According to r2SCAN meta-GGA, interstitial I (I_i) diffusion in ruthenium monosilicide (RuSi) (Pm-3m, No. 221) (at rest I takes a site of Si and pushes that atom out, at the highest saddle for diffusion in three dimensions, I next to 6 Si and 6 Ru, host Si displaced off the lattice sites) has a q_Bader(I) of -0.08 e and a Bader atomic volume of iodine of 16.7 Å^3.
At the ωB97X-D3(BJ) level, the transition state of the gas-phase protolysis Ir(acac)(cod) + HCOOH → Ir(HCOO)(cod) + Hacac (singlet path; Hacac: acetylacetone (enol), acac: acetylacetonate, cod: 1,5-cyclooctadiene) shows an unsigned imaginary frequency ν_i of 549 1/cm and a Hirshfeld group charge Q of the atoms originating from the first reactant of 0.01 e.
At the GGA-PBEsol level, an isolated Co adatom at the B-type step (triangular microfacet) on Au(111) (remark: the same calculation in r2SCAN+rVV10 missed its lab check on metal adatoms) shows an adsorption energy of the adatom attached to the step from the lower terrace, free-atom reference (negative = bound) of -4.084 eV.
According to LAK on r2SCAN geometries, an O atom (bonded to 1 In, 1 Ga and 2 Zn; 2.64 Å from the defect) at an O vacancy with two H 3.6 and 3.9 Å away (charge +2; as one H on metal and a hydroxyl; the missing O was bonded to 1 In and 3 Zn; the metals nearest to the vacant site are Zn at 1.7 Å, Zn at 2.2 Å, Zn at 2.2 Å, In at 2.5 Å and Zn at 3.0 Å) in amorphous indium gallium zinc oxide with an atomic ratio of In:Ga:Zn = 2:1:3 (remark: such values missed their lab check; a learned potential made the glass) has a C_Q(¹⁷O) of 3.14 MHz.
According to r2SCAN on HSE06 geometries, the C–Mg complex (C_N–Mg_B) in h-boron nitride (P63/mmc, No. 194) (at the measured lattice, charge +1, spin 1/2, about Cs symmetry) has a total boron spin population of 0.01 electrons, a total carbon spin population of -0.09 electrons, a total magnesium spin population of 0.01 electrons and a total nitrogen spin population of 1.06 electrons.
At the HSE06 on r2SCAN geometries level, diamond (Fd-3m) with 0.781% of the C atoms replaced by Bi (1.4×10²¹ cm⁻³) (periodic array of neutral dopants, at the undoped r2SCAN lattice, no spin-orbit coupling) (remark: not checked against measurements; its carriers are neither clearly free nor bound) shows an impurity potential seen by electrons 0.00 eV from E_C at a crystal momentum transfer of 0.88 Å⁻¹ (rms matrix element × V_cell) of 34 eV Å³.
According to B3LYP-D4/C-PCM, the second intermediate in the aqueous cleavage of the Si-N bond of SiH(OH)2-NHSiH3 (a cluster model of silicon nitride) by HF2⁻ with NH4⁺ (3 further explicit waters, etchant at 1 mol/L, its parts already together, associative path; at this point: adduct) has a length of the Si–N bond to the leaving group of 2.031 angstrom, a new Si–F bond length of 1.710 angstrom and a bond angle between the newly attached and departing groups of 178 deg.
At the r2SCAN with HSE06 band edges level, Cr on Zn's site in Zn4SeS3 (P-43m) (an ordered alloy) (remark: less sure for a partly filled d or f shell; the host's gap may be too narrow; this method missed its lab check) shows a (1+/0) charge transition level above the VBM of 1.05 eV, a (1+/0) charge transition level below the CBM of 1.99 eV, a (0/1-) charge transition level above the VBM of 2.34 eV and a (0/1-) charge transition level below the CBM of 0.69 eV.
At the PBEsol with a finer k-mesh on r2SCAN+rVV10 geometries level, a shorted capacitor of tetragonal (P4mm) PbZr0.5Ti0.5O3 (001) between Al(001) electrodes (16 cation planes thick, ending in (Zr,Ti)O2 below and PbO above, ordered alloy, fcc Al strained to fit the film, abrupt single-domain model, polarized toward the top interface) (remark: the same calculation in HSE06 missed its lab check; an electrode reconstructed; carriers spilled into the film in r2SCAN+rVV10, so barriers and fields reflect a pinned band edge, not the interface) shows an electron Schottky barrier height with polarization pointing away from the interface of -0.13 eV, an electron SBH at the interface on the head side of the polarization vector of 0.68 eV, a p-type SBH (polarization away from the interface) of 2.52 eV and a Φ_p (P pointing toward the interface) of 1.70 eV.
According to rev-vdW-DF2, the cyclo-CH(SiCl)CHCHCHCH adsorption structure on Ti5Si3(0001) with Si/Ti surface termination (remark: the program warned about an electronic state; some starts fell apart, so it may be short-lived) has a sum of net atomic Bader charges over the adsorbate of -1.81 e, a work-function difference between the surface with and without the adsorbate, one adsorbate per 1.44 nm² of -0.21 eV and a harmonic ν_max of the adsorbate of 3047 1/cm.
According to r2SCAN+rVV10//rev-vdW-DF2, the reaction Sc(Me-amd)3(g) + SiH3N(CH3)2(g) → ScSi(s) + CH3NCH2(g) + 3 C2H4(g) + 6 HCN(g) + 13/2 H2(g) (Me-amd: N,N'-dimethylacetamidinate) (remark: this method missed its lab check, putting depositions too far uphill) has an electronic reaction energy ΔE_r of 17.46 eV, a ΔG_rxn (200 °C, each gas at 1 bar) of 5.81 eV, a ΔG_rxn (300 °C, each gas at 1 bar) of 3.78 eV and a ΔG_rxn (400 °C, each gas at 1 bar) of 1.74 eV.
At the CCSD(T)//ωB97X-D3(BJ) level, the ZrCl3⁻ + NSi2H6 channel of dissociative attachment to ZrCl3(NSi2H6) in the gas phase (remark: not checked against measurements; a ground state's spin is unsure) shows a thermodynamic threshold energy at 0 K of 3.31 eV.
At the rev-vdW-DF2 level, atomic N adsorbed on Al/Co-terminated CoAl(110) precovered with 5.5 Al(CH3) per nm² (0.91 nm² cell) shows a sum of net atomic Bader charges over the adsorbate of -1.68 e, a work function change upon adsorption, ΔΦ of -0.14 eV and a harmonic ν_max of the adsorbate of 750 1/cm.
According to r2SCAN-D4/SMD//B3LYP-D4, Si-H bond cleavage in SiH(SiH3)2-H (Si cluster model) by aqueous F⁻ (no further explicit waters, etchant at 1 mol/L, associative path) (remark: this method missed its lab check; no saddle was found, so a constrained structure stands in for it; in ωB97M-V/SMD it lies below a neighboring minimum, so is no barrier from that side; with so few waters the separated reactants lie too high, so the etchant seems too reactive) has a Gibbs free energy of TS2 (Si–H bond cleavage) relative to the separated reactants at 25 °C of 58.6 kJ mol⁻¹.
According to r2SCAN meta-GGA, vanadium trialuminide (VAl3) (I4/mmm, No. 139) (D022 structure, in tension along [001], other stresses relaxed) (remark: run without spin, though a magnetic state lies lower at the highest stress; past the first instability in r2SCAN) has a bond distance r_V–Al (bond with the largest elongation, ε_tensile = 32.5%) of 3.289 angstrom.
According to r2SCAN+rVV10, Al,Ti-codoped m-Hf0.5Zr0.5O2 (P21/c), 6.25% Al and 3.12% Ti per cation site, compensating V_O on 1.56% of O sites (stress-free, one quasi-random Zr15Hf14Al2TiO63 cell) (remark: not checked against measurements) has a total energy relative to the ferroelectric orthorhombic phase (Pca21) of -29.3 meV per formula unit.
At the rev-vdW-DF2 level, an ordered monolayer of the alkyne C20H38 (R-C≡CH → RCC* + ½ H2, R = octadecyl) on pristine (111) facet of Ir (5.24 molecules per nm², 1 per cell) (remark: this kind of calculation missed its lab check; such tilts were far too large) shows a tail-group tilt (from surface normal) of 2 deg.
At the RPBE level, the Σ7 (321)[-111] symmetric tilt grain boundary in bcc Mo (pulled along its normal at 0 K with the lateral lattice held, 30-site bicrystal 2.7 Å across at its narrowest with boundaries 13 Å apart, 450 eV cutoff, strain counted from the clean bicrystal's length, tension positive) (remark: not fully relaxed) shows a stress along the loading direction at 18% strain of 13.6 GPa.
According to PBEsol on r2SCAN geometries, a substitutional Fe impurity at the Ta site in tantalum nitride (TaN) (P-6m2, No. 187) (remark: not checked against measurements) has a dissolution energy of Fe with elemental bulk Fe and Ta as reference states of 2.76 eV.
According to RPBE + harmonic transition-state theory on rescaled r2SCAN geometries and vibrations, interstitial P (P_i) diffusion in AlOs (Pm-3m, No. 221) (under 1 bar each of PH3 and H2, as if the solution stayed dilute and no compound formed) (remark: not checked against measurements) has a log₁₀ of the permeability Φ (atoms m⁻¹ s⁻¹) at 100 °C of -32.1, a log₁₀ of the permeability Φ (atoms m⁻¹ s⁻¹) at 400 °C of -7.4 and a log₁₀ of the permeability Φ (atoms m⁻¹ s⁻¹) at 800 °C of 4.1.
At the HSE06 on r2SCAN geometries level, an O atom (neighbours Ga at 1.89 Å (which has 4 O), Ga at 1.94 Å (4 O), Zn at 2.01 Å (4 O); 2.6 Å from the defect) at an O vacancy with one H 2.3 Å away (charge 0; as H on metal; the missing O was bonded to 3 Ga; the metals nearest to the vacant site are Ga at 1.6 Å, Ga at 1.7 Å, Ga at 1.9 Å, Zn at 3.2 Å and Ga at 3.3 Å) in amorphous gallium-zinc oxide (5:1 Ga:Zn) (remark: a learned potential made the glass; this form is never the stable one in HSE06) shows a l = 0 component of the spin population in the atom's PAW augmentation sphere of 0.022 electrons and an atomic p spin population (PAW sphere) of 0.080 electrons.
According to HISS, interstitial hydrogen near the interface of amorphous Al2O3 on (-201) β-Ga2O3 (4.3 Å into the β-Ga2O3 from interface 1, bonded to 1 O at charge +1, bonded to 2 Ga at charge -1, Fermi level at the VBM of β-Ga2O3, against H2 molecules) (remark: one site in one model; not checked against measurements) has a formation energy, charge state +1 of -3.74 eV and a formation energy, charge state -1 of 6.47 eV.
At the HISS level, V_Si near the interface of ZrO2 over SiO2 on Si(001) (1.7 Å into the Si from interface 1, the upper (001) face of Si against SiO2, at a site bonded to 4 Si, Fermi level at the VBM of Si, against Si) (remark: one site in one model; a nearby site is lower; a lower state of another sort isn't counted; includes a wider rearrangement of the stack; not converged with the cell's size; not checked against measurements) shows a formation energy, charge state -2 of 6.29 eV.
According to r2SCAN+rVV10, a surface Si atom (bonded to 2 Si and 4 Ti, and to S of the adsorbate; level with the adsorbate-free surface's top heavy atom) beside intact adsorbed SO2 on bare C54-TiSi2(001) (coverage 0.64 per nm²) (remark: the thin slab distorts; the surface is metastable, as it has a lower form; at best metastable, as a reacted form is lower) has a minimum Si–Si bond length of 2.46 angstrom, a length of the longest silicon–silicon bond of 2.51 angstrom, a length of the shortest silicon–titanium bond of 2.57 angstrom, a maximum bond distance r_max(Si–Ti) of 2.91 angstrom and a substrate–adsorbate bond distance d(Si–S) of 2.34 angstrom.